{"compound": "V/N co-doped HfO2 (antipolar o-phase, Pbca, 12.5% V on cation sites, 6.25% N on anion sites)", "system": "unstressed, disorder represented by a single Hf28V4O60N4 quasirandom cell", "method": "LDA", "remark": "not checked against measurements", "energy relative to the polar orthorhombic Pca2_1 phase [meV per formula unit]": -0.6}
{"compound": "tetragonal P42/nmc ZrO2 with Al and Ta substituting 6.25% and 6.25% of the cations, respectively", "system": "unstressed, disorder represented by a single Zr28Al2Ta2O64 quasirandom cell", "method": "LDA", "remark": "the same calculation in r2SCAN+rVV10 missed its lab check", "energy relative to the polar orthorhombic Pca2_1 phase [meV per formula unit]": -3.5}
{"compound": "HfO2 in the tetragonal P42/nmc structure with Ni replacing 6.25% of the cations, charge-balanced by vacancies on 3.12% of the O sites", "system": "unstressed, disorder represented by a single Hf30Ni2O62 quasirandom cell", "method": "r²SCAN", "remark": "the same calculation in r2SCAN+rVV10 missed its lab check; the tetragonal cell is distorted, and is tetragonal only on average", "energy relative to the polar orthorhombic Pca2_1 phase [meV per formula unit]": 14.9}
{"compound": "Ti:ZrO2 in the antipolar Pbca phase, 12.5 cation% Ti", "system": "unstressed, disorder represented by a single Zr28Ti4O64 quasirandom cell", "method": "LDA", "remark": "not checked against measurements", "energy relative to the polar orthorhombic Pca2_1 phase [meV per formula unit]": -9.7}
{"compound": "tetragonal (P42/nmc) ZrO2 with Sn on 12.5% of the cation sites", "system": "stress-free, one quasi-random Zr28Sn4O64 cell", "method": "r²SCAN", "remark": "the same calculation in r2SCAN+rVV10 missed its lab check", "energy relative to the polar orthorhombic Pca2_1 phase [meV per formula unit]": 20.9}
{"compound": "tetragonal (P42/nmc) ZrO2 doped with 6.25 at.% Ti (cation basis)", "system": "unstressed, disorder represented by a single Zr30Ti2O64 quasirandom cell", "method": "GGA-PBEsol", "remark": "the same calculation in r2SCAN+rVV10 missed its lab check", "energy relative to the polar orthorhombic Pca2_1 phase [meV per formula unit]": 18.9}
{"compound": "monoclinic ZrO2, space group P21/c, with Gd on 12.5% and Ta on 12.5% of cation sites", "system": "unstressed, disorder represented by a single Zr24Gd4Ta4O64 quasirandom cell", "method": "LDA", "remark": "not checked against measurements", "energy relative to the polar orthorhombic Pca2_1 phase [meV per formula unit]": -19.0}
{"compound": "monoclinic (P21/c) HfO2 with uncompensated vacancies on 4.69% of the O sites", "system": "stress-free, Hf32O61 cell", "method": "r²SCAN", "remark": "not checked against measurements", "energy relative to the polar orthorhombic Pca2_1 phase [meV per formula unit]": -49.8}
{"compound": "tetragonal ZrO2 (P42/nmc) whose O sites are 3.12% vacant, uncompensated", "system": "relaxed lattice, Zr32O62 simulation cell", "method": "r2SCAN+rVV10", "remark": "this method missed its lab check", "energy relative to the polar orthorhombic Pca2_1 phase [meV per formula unit]": 18.7}
{"compound": "monoclinic (P21/c) Hf0.5Zr0.5O2 with Al on 12.5% of the cation sites and Ta on 12.5% of the cation sites", "system": "stress-free, one quasi-random Hf12Zr12Al4Ta4O64 cell", "method": "r²SCAN", "remark": "not checked against measurements", "energy relative to the polar orthorhombic Pca2_1 phase [meV per formula unit]": -55.9}
{"compound": "La/F co-doped Hf0.5Zr0.5O2 (antipolar o-phase, Pbca, 6.25% La on cation sites, 3.12% F on anion sites)", "system": "unstressed, disorder represented by a single Hf15Zr15La2O62F2 quasirandom cell", "method": "GGA-PBEsol", "remark": "not checked against measurements", "energy relative to the polar orthorhombic Pca2_1 phase [meV per formula unit]": -8.0}
{"compound": "m-ZrO2 (space group P21/c) with substitutional Ta at 12.5% of cation sites and N at 6.25% of anion sites", "system": "unstressed, disorder represented by a single Zr28Ta4O60N4 quasirandom cell", "method": "r2SCAN+rVV10", "remark": "not checked against measurements", "energy relative to the polar orthorhombic Pca2_1 phase [meV per formula unit]": -46.2}